We ran DFT (r2SCAN) on RhTeS (space group P2₁/c) and found that its colour CIELAB (L*) is 74, its colour CIELAB (a*) is 0.00, its colour CIELAB (b*) is -2 and its colour CIELAB (C*) is 2.
We ran r2SCAN+rVV10 on europium(III) oxybromide (EuOBr) (space group P4/nmm) and found that its colour CIELAB (L*) is 41, its colour CIELAB (a*) is 0.00, its colour CIELAB (b*) is 0.00 and its colour CIELAB (C*) is 0.00.
We ran DFT (r2SCAN) on Ti3Zn (space group Pmmn) and found that its colour CIELAB (L*) is 80, its colour CIELAB (a*) is 0.00, its colour CIELAB (b*) is 2 and its colour CIELAB (C*) is 2.
We ran DFT (r2SCAN) on LaIrAl3 (space group I4mm) and found that its colour CIELAB (L*) is 79, its colour CIELAB (a*) is 0.00, its colour CIELAB (b*) is 8 and its colour CIELAB (C*) is 8.
We ran DFT (r2SCAN) on Ni₂Pt₂Zn₃ (space group C2/m) and found that its colour CIELAB (L*) is 82, its colour CIELAB (a*) is 0.00, its colour CIELAB (b*) is 5 and its colour CIELAB (C*) is 5.
When 1T-Nb₂CS₂ is calculated with r2SCAN+rVV10, the colour CIELAB (L*) is 65, the colour CIELAB (a*) is -3, the colour CIELAB (b*) is -6 and the colour CIELAB (C*) is 7.
We ran DFT (r2SCAN) on DyGa (space group Cmcm) and found that its colour CIELAB (L*) is 72, its colour CIELAB (a*) is 0.00, its colour CIELAB (b*) is 7 and its colour CIELAB (C*) is 7.
We ran DFT (r2SCAN) on Nb6RuIn (space group Pm-3) and found that its colour CIELAB (L*) is 84, its colour CIELAB (a*) is 1, its colour CIELAB (b*) is 3 and its colour CIELAB (C*) is 3.
We ran DFT (r2SCAN) on Ba₅ZnIn₄ (space group P4/mmm) and found that its colour CIELAB (L*) is 85, its colour CIELAB (a*) is -2, its colour CIELAB (b*) is 2 and its colour CIELAB (C*) is 3.
We ran DFT (r2SCAN) on Pt₅Cu₂ (space group C2/c) and found that its colour CIELAB (L*) is 85, its colour CIELAB (a*) is 1, its colour CIELAB (b*) is 3 and its colour CIELAB (C*) is 3.
We ran DFT (r2SCAN) on HfTaGa (space group Fmmm) and found that its colour CIELAB (L*) is 75, its colour CIELAB (a*) is 2, its colour CIELAB (b*) is 1 and its colour CIELAB (C*) is 2.
We ran DFT (r2SCAN) on LaRh₂Al₂ (space group P4/nmm) and found that its colour CIELAB (L*) is 79, its colour CIELAB (a*) is -2, its colour CIELAB (b*) is -2 and its colour CIELAB (C*) is 3.
We ran DFT (r2SCAN) on NbPd₂Au₆ (space group C2/m) and found that its colour CIELAB (L*) is 83, its colour CIELAB (a*) is -2, its colour CIELAB (b*) is -3 and its colour CIELAB (C*) is 3.
We ran DFT (r2SCAN) on BaMgZn (space group C2/m) and found that its colour CIELAB (L*) is 77, its colour CIELAB (a*) is 3, its colour CIELAB (b*) is -8 and its colour CIELAB (C*) is 8.
When TiCo₄Al (space group F-43m) is calculated with DFT (r2SCAN), the colour CIELAB (L*) is 80, the colour CIELAB (a*) is 4, the colour CIELAB (b*) is -1 and the colour CIELAB (C*) is 4.
We ran DFT (r2SCAN) on YPdAgAu (space group F-43m) and found that its colour CIELAB (L*) is 79, its colour CIELAB (a*) is 21, its colour CIELAB (b*) is 21 and its colour CIELAB (C*) is 30.
We ran DFT (r2SCAN) on SrNiGe₂ (space group R-3m) and found that its colour CIELAB (L*) is 70, its colour CIELAB (a*) is 1, its colour CIELAB (b*) is 6 and its colour CIELAB (C*) is 6.
When LaIr₂GeP (space group P4/nmm) is calculated with DFT (r2SCAN), the colour CIELAB (L*) is 71, the colour CIELAB (a*) is 3, the colour CIELAB (b*) is 3 and the colour CIELAB (C*) is 4.
We ran DFT (r2SCAN) on Ni2PdGa (space group P4/mmm) and found that its colour CIELAB (L*) is 86, its colour CIELAB (a*) is 0.00, its colour CIELAB (b*) is 4 and its colour CIELAB (C*) is 4.
We ran DFT (r2SCAN) on Sr₂MgPt₃Sn₄ (space group P-4m2) and found that its colour CIELAB (L*) is 77, its colour CIELAB (a*) is -1, its colour CIELAB (b*) is 18 and its colour CIELAB (C*) is 18.
We ran DFT (r2SCAN) on VAlGe (space group P4/nmm) and found that its colour CIELAB (L*) is 73, its colour CIELAB (a*) is 5, its colour CIELAB (b*) is -4 and its colour CIELAB (C*) is 6.
We ran DFT (r2SCAN) on Ag₇Te (space group Fm-3m) and found that its colour CIELAB (L*) is 88, its colour CIELAB (a*) is 1, its colour CIELAB (b*) is 11 and its colour CIELAB (C*) is 11.
We ran DFT (r2SCAN) on YTiGe (space group I4/mmm) and found that its colour CIELAB (L*) is 75, its colour CIELAB (a*) is -1, its colour CIELAB (b*) is 6 and its colour CIELAB (C*) is 6.
When Mo₂NiPt (space group Pmmn) is calculated with DFT (r2SCAN), the colour CIELAB (L*) is 82, the colour CIELAB (a*) is 0.00, the colour CIELAB (b*) is -2 and the colour CIELAB (C*) is 2.